Computed values

Within HSE06+D3, CS2 (Pnma) is found to have a lowest q = 0 optical phonon frequency ν_opt (minus sign if imaginary) of 22.94 cm-1.

CuGaSi2O6 (R3, No. 146) (biaxially strained by +2% in the (0001) plane, cell otherwise fixed) was studied in DFT (LDA) (remark: doubtful), where its hole effective mass (harmonic mean over directions) equals 3.818 m₀.

Within DFT-HSE06, SrPbCu4O6 (C2/m, No. 12) (-3% [100] uniaxial strain) is found to have a calculated band gap of 0.00 eV.

lithiotantite (LiTa3O8) was studied in DFT-r2SCAN (remark: doubtful: two programs disagree under PBEsol), where its hole effective mass (harmonic mean over directions) equals 2.192 m₀.